{"compound": "ordered Ga0.75Al0.25P", "space_group": "P-43m, #215", "system": "lithium incorporated on the aluminum sublattice (Li_{Al}), ordered phase of the alloy", "method": "hybrid DFT (HSE06)", "distance from the Li atom to its nearest neighbour, Ga (charge +4) [Å]": 2.46, "displacement of the Li atom from the lattice site (charge +4) [Å]": 2.43, "distance from the Li atom to its nearest neighbour, P (charge 0) [Å]": 2.35, "displacement of the Li atom from the lattice site (charge 0) [Å]": 0.05, "distance from the Li atom to its nearest neighbour, P (charge -1) [Å]": 2.32, "displacement of the Li atom from the lattice site (charge -1) [Å]": 0.06}